1. amorphous-phase InGaZnO4, In atom (bonded to 5 O; to 6 O without the defect; 2.20 Å from the defect) at an O vacancy (charge +2; the missing O was bonded to 1 In, 1 Ga and 1 Zn; nearest metals In at 2.2 Å, Ga at 2.4 Å, Zn at 2.7 Å, Zn at 2.8 Å and In at 3.2 Å): r²SCAN (remark: not checked against measurements; a learned potential made the glass; without the cell's charged background, about 0.2 eV higher per unit of positive charge; with the core hole its sign may differ) ΔE_B(In 1s, initial state) with respect to the pristine-film In average 0.30 eV, initial-state ΔBE(In 1s) vs. the same atom without the defect 0.18 eV